DD-PBE0 on HSE06 geometries predicts that a pair made of substitutional Al on the Zr site and substitutional Al on the Hf site in ordered Hf0.5Zr0.5O2 (No. 7) (polar orthorhombic phase, Hf and Zr in alternate (001) planes, charge -1, spin 1/2, about C1 symmetry, nucleus: Zr with 7 O at 2.01 to 2.40 Å, 2.4 Å from the atom with the most spin) (remark: this charge is never the stable one; the isotropic part lacks core polarization) has an axial hyperfine parameter b of ⁹¹Zr (defined by A∥ = a + 2b) of -0.31 MHz.
DFT-HSE06 gives a pair made of substitutional Si on the Zr site and substitutional Nb on the Zr site in monoclinic ZrO2 (No. 14) (charge 0, spin 1/2, about C1 symmetry, nucleus: Zr with 7 O at 2.03 to 2.36 Å, 3.5 Å from the atom with the most spin) (remark: hardly checked against measurements for such a metal; the isotropic part lacks core polarization) an axial hyperfine parameter b of ⁹¹Zr (defined by A∥ = a + 2b) of -0.56 MHz.
PBEsol on HSE06 geometries gives La on Zr's site next to N on O's site in ZrSiO4 (I41/amd) (charge 0, spin 1, about Cs symmetry, nucleus: Zr with 7 O at 2.05 to 2.30 Å and 1 N at 2.29 Å, 2.29 Å from the atom with the most spin) (remark: the ground state is unsure; the isotropic part lacks core polarization) an axial hyperfine parameter b of ⁹¹Zr (defined by A∥ = a + 2b) of 0.43 MHz.